Q: What does r2SCAN+D4 give for the (010) surface of In5N2P3 [Cm] (3.9 Å film)?
A: The VBM depth below vacuum is 5.64 eV.

Q: What does MACE-MPA-0 (machine-learned potential) give for Zr2Nb2C3 [R-3m]?
A: The single-crystal elastic constant C44 is 57.51 GPa, the ν (Hill average) is 0.308, the polycrystalline P-wave velocity is 6.701 km s⁻¹, the transverse acoustic velocity vT in polycrystalline form is 3.528 km s⁻¹ and the Debye temperature (elastic) is 490.2 K.

Task: estimate the WC result for Ga(010) surface [Cmcm] (slab thickness = 4.0 Å) (remark: doubtful: it includes the strain energy of another functional's geometry).
Answer: surface formation energy 0.80 J/m²
Experiment gives Ga (Cmce) a mean surface energy of 0.77 J/m² (293 K).

Q: What does HISS+SOC give for a sheet of HfTiSSe3 [Pm] (2 layers)?
A: The calculated energy gap is 0.76 eV.

Task: estimate the PBE0 result for a neutral Sn interstitial in Rb4Zn2PbSn [Amm2] (32-atom cell).
Answer: calculated maximum gap around the Fermi energy 1.244 eV and calculated energy gap between occupied and unoccupied states 1.244 eV

Task: estimate the r2SCAN+rVV10 result for a Mn dopant on a Ni site (site 2 of 3) in Hf2PdNi3Al2 intermetallic [P-4m2] (on 1 of 12 sublattice sites).
Answer: density of states within about 0.4 eV of the Fermi energy 0.602 states/eV per atom

Task: estimate the DFT-LDA result for the lithium silver lutetium telluride LiAgLu2Te4 [P2/m] (remark: doubtful: it includes the strain energy of another functional's geometry).
Answer: mixing enthalpy with respect to P-3m1 LiLuTe2 and P-3m1 AgLuTe2 2.472 meV/atom

Task: estimate the r2SCAN+SOC result for Sc4SeTe4(110) surface [C2/m] (slab thickness = 7.5 Å).
Answer: density of states within about 0.2 eV of the Fermi energy 0.650 states/eV per atom